Calculated properties

With PBEsol at r2SCAN's lattice, we obtain for Mg on the Ga site complexed with Fe on the Ga site in GaN (q = -1, point group Cs) a mean Mg–N distance (defect Mg to 4 N neighbours) of 2.042 angstrom.